First-principles data

| Compound | Symmetry | System | Theory | Remark | Result |
|---|---|---|---|---|---|
| Si₂₈B₂₄N₅₄C₈H₁₀ model of amorphous SiBCN with 8 at.% hydrogen | - | one Ne atom, guest in the most stable position of one cell, its centre 2.4 Å from the nearest atom of the empty glass, nearest guest–host pair Ne–H at 2.42 Å | rev-vdW-DF2 on r2SCAN+rVV10 geometries | not checked against measurements; the glass is a bond-switching model | solution energy (from the free gas, negative if bound) -0.10 eV |
| Mo atom dissolved interstitially in amorphous TiO₂ | - | q = +6, midgap Fermi level, mean over the most stable site in each supercell | DD-PBE0 on r2SCAN geometries | not checked against measurements; a learned potential made the glass | solution energy (against a free Mo atom) -10.73 eV |
| extra aluminum atom in a low-density model of amorphous SiO₂ | - | charge state q = 0, lowest-energy site per supercell, averaged over supercells | r2SCAN meta-GGA | not checked against measurements; the glass is a bond-switching model | solution energy (against bulk Al) 1.86 eV; solution energy (against a free Al atom) -1.73 eV |
| vitreous Si₃N₄ | - | one Ne atom, guest in the most stable position of one cell, its centre 2.59 Å from the nearest atom of the empty glass, nearest guest–host pair Ne–N at 2.63 Å | r2SCAN on r2SCAN+rVV10 geometries | not checked against measurements; a learned potential made the glass | solution energy (from the free gas, negative if bound) 0.28 eV |
| Ni3Si | Pm-3m | interstitial C, most stable site, C next to 6 Ni, C taken from CH4 with release of H2 | PBEsol on rescaled r2SCAN geometries | not checked against measurements | solution energy (without zero-point energy) 2.67 eV; solution energy (with zero-point energy from r2SCAN) 2.16 eV |
| cubic Al₃Sc | Pm3̄m, No. 221 | Co_Al center, rich conditions defined by equilibrium with the elemental solids or by vacancy formation energies falling to zero, other intermetallic or compound phases disregarded | optB86b-vdW on r2SCAN geometries | not checked against measurements | solution energy (Al-rich, Co from bulk Co) 0.08 eV; solution energy (Sc-rich, Co from bulk Co) -0.56 eV |
| RhSi | Pnma | interstitial N, most stable site, N next to 3 Si and 1 Rh, N taken from NH3 with release of H2 | RPBE on rescaled r2SCAN geometries | not checked against measurements | solution energy (without zero-point energy) 3.18 eV; solution energy (with zero-point energy from r2SCAN) 2.79 eV |
| densified glassy SiO₂ | - | one H2 molecule, guest in the most stable position of one cell, its centre 2.7 Å from the nearest atom of the empty glass, nearest guest–host pair H–O at 2.47 Å | r2SCAN on r2SCAN+rVV10 geometries | not checked against measurements; the glass is a bond-switching model | solution energy (from the free gas, negative if bound) 0.01 eV |
| interstitial Sn in amorphous BN with sp²-hybridized bonding | - | q = +1, midgap Fermi level, mean over the most stable site in each supercell | r2SCAN+rVV10 on r2SCAN geometries | not checked against measurements; the glass is a bond-switching model; the glass settled further in some cells; charge or spin leaves the guest in some cells | solution energy (against bulk Sn) 0.72 eV; solution energy (against a free Sn atom) -2.67 eV |
| a-SiO₂ with OH:Si = 1:6 (Si₃₆O₇₅H₆ cell) | - | one Kr atom, guest in the most stable position of one cell, its centre 3.26 Å from the nearest atom of the empty glass, nearest guest–host pair Kr–O at 3.29 Å | PBE0-D3(BJ) on r2SCAN+rVV10 geometries | not checked against measurements; the glass is a bond-switching model | solution energy (from the free gas, negative if bound) -0.29 eV |
| OSG (SiCOH) with two methyl groups per three Si atoms (modeled as Si₂₇C₁₈O₄₅H₅₄) | - | one CH4 molecule, min.-energy site, 1 cell, d(center–nearest atom) = 2.85 Å in pristine glass, min. contact d(H···H) = 2.64 Å | PBE0-D3(BJ) on r2SCAN+rVV10 geometries | not checked against measurements; the glass is a bond-switching model | solution energy (from the free gas, negative if bound) -0.28 eV |
| hexagonal Si₂Ta | P6₂22, No. 180 | Ag_Si center | PBEsol on r2SCAN geometries | not checked against measurements | solution energy (against bulk Ag and bulk Si) 1.97 eV |
| Mg atom dissolved interstitially in amorphous AlN | - | charge state q = 0, lowest-energy site per supercell, averaged over supercells | PBEsol on r2SCAN geometries | not checked against measurements; a learned potential made the glass | solution energy (against bulk Mg) 0.63 eV; solution energy (against a free Mg atom) -1.08 eV |
| cubic NTi | Fm3̄m, No. 225 | Cl bound to the N vacancy, Cl adjacent to 6 Ti and 12 N, including the cost of creating the vacancy, HCl as Cl source with H₂ as by-product, elemental reservoir for the removed N | r2SCAN meta-GGA | not checked against measurements | solution energy (without zero-point energy) 5.45 eV; solution energy (with zero-point energy) 5.47 eV |
| single Rh impurity in OSG (SiCOH) with a CH3/Si ratio of 1 | - | q = +2, midgap Fermi level, mean over the most stable site in each supercell | HSE06 on r2SCAN geometries | not checked against measurements; the glass is a bond-switching model | solution energy (against a free Rh atom) 1.47 eV |
| cubic CoSi₂ | Fm3̄m, No. 225 | W_Si center | optB86b-vdW on r2SCAN geometries | not checked against measurements | solution energy (against bulk W and bulk Si) 0.93 eV |
| Sn atom dissolved interstitially in amorphous AlN | - | charge state q = 0, lowest-energy site per supercell, averaged over supercells | PBEsol on r2SCAN geometries | not checked against measurements; a learned potential made the glass; the glass settled further in some cells | solution energy (against bulk Sn) 2.17 eV; solution energy (against a free Sn atom) -1.40 eV |
| hexagonal Zr | P6₃/mmc, No. 194 | H at a vacancy trap site, H coordinated by 3 Zr, vacancy formation energy included, H referenced to gas-phase H₂ | RPBE on rescaled r2SCAN geometries | not checked against measurements | solution energy (without zero-point energy) 1.46 eV; solution energy (with zero-point energy from r2SCAN) 1.52 eV |
| cubic Pt | Fm3̄m, No. 225 | Fᵢ center, ground-state site, F–Pt coordination number 4, fluorine uptake from HF with H₂ evolution | RPBE on rescaled r2SCAN geometries | not checked against measurements; run without spin, though r2SCAN would give the crystal moments | solution energy (without zero-point energy) 5.32 eV; solution energy (with zero-point energy from r2SCAN) 5.27 eV |
| tetragonal Si₂W | I4/mmm, No. 139 | Niᵢ center | PBEsol on r2SCAN geometries | not checked against measurements; may not be converged with the cell's size | solution energy (against bulk Ni) 1.74 eV |
| Mo atom dissolved interstitially in amorphous Zr₂Al₂O₇ | - | q = +2, midgap Fermi level, mean over the most stable site in each supercell | HSE06 on r2SCAN geometries | not checked against measurements; a learned potential made the glass | solution energy (against a free Mo atom) -4.25 eV |
| ordinary-density a-SiO₂ from a bond-switching model, with one extra Na atom | - | q = +1, midgap Fermi level, mean over the most stable site in each supercell | PBEsol on r2SCAN geometries | not checked against measurements; the glass is a bond-switching model | solution energy (against bulk Na) -1.66 eV; solution energy (against a free Na atom) -2.81 eV |
| single K impurity in phosphosilicate glass at 1 P : 8 Si | - | q = +1, midgap Fermi level, mean over the most stable site in each supercell | r2SCAN meta-GGA | not checked against measurements; the glass is a bond-switching model | solution energy (against bulk K) -2.48 eV; solution energy (against a free K atom) -3.33 eV |
| hexagonal AlNTi₂ | P6₃/mmc, No. 194 | Mo_Al center | PBEsol on r2SCAN geometries | not checked against measurements | solution energy (against bulk Mo and bulk Al) 1.44 eV |